- gallium mononitride, Ga-on-N antisite (Ga_N), charge +1, spin 3/2, about C3v symmetry, nucleus: Ga with 4 N at 1.92 to 1.95 Å, 4.99 Å from the atom with the most spin, mean of 6 alike: r2SCAN on HSE06 geometries (remark: the isotropic part lacks core polarization; in a test radical the isotropic part was over 25% off the all-electron value) ⁶⁹Ga isotropic hyperfine coupling 11.7 MHz, ⁶⁹Ga anisotropic hyperfine parameter b (A∥ = a + 2b) 1.34 MHz
- beta-gallium sesquioxide [C2/m], P incorporated on the O sublattice (P_O), charge 0, spin 1/2, on the O site with 3 Ga at a mean 1.91 Å, about Cs symmetry, nucleus: Ga with 3 O at 1.83 to 1.84 Å and 1 P at 2.20 Å, 2.2 Å from the atom with the most spin: DD-PBE0 on HSE06 geometries (remark: this charge is never the stable one; the isotropic part lacks core polarization) ⁶⁹Ga isotropic hyperfine coupling -54.2 MHz, ⁶⁹Ga anisotropic hyperfine parameter b (A∥ = a + 2b) 4.29 MHz
- indium gallium zinc oxide [P2/m], Li–F defect pair (Li_Zn–F_O), Ga and Zn ordered in rows, charge +1, spin 1/2, on the O site with 3 In and 1 Zn at a mean 2.12 Å, about Cs symmetry, nucleus: Ga with 5 O at 1.85 to 2.09 Å, 1.97 Å from the atom with the most spin, mean of 2 alike: DD-PBE0 on HSE06 geometries (remark: the isotropic part lacks core polarization) ⁶⁹Ga isotropic hyperfine coupling -66.4 MHz, ⁶⁹Ga anisotropic hyperfine parameter b (A∥ = a + 2b) -1.02 MHz